We ran DFT (r2SCAN) on an ordered alloy with Cd substituting for 1 of 16 Ru atoms in Ru [P6₃/mmc] (charge-neutral Ru₁₅Cd cell with P-6m2 symmetry, under [0001] uniaxial tensile stress, remaining stresses zero) (remark: run without spin, though a magnetic state lies lower at the highest stress) and found that its bond length d of the most stretched Ru–Ru pair at a tensile strain of 0% is 2.659 Å, its bond length d of the most stretched Ru–Ru pair at a tensile strain of 1% is 2.676 Å, its bond length d of the most stretched Ru–Ru pair at a tensile strain of 2.5% is 2.703 Å, its bond length d of the most stretched Ru–Ru pair at a tensile strain of 5% is 2.754 Å, its bond length d of the most stretched Ru–Ru pair at a tensile strain of 7.5% is 2.838 Å and its bond length d of the most stretched Ru–Ru pair at a tensile strain of 10% is 2.951 Å.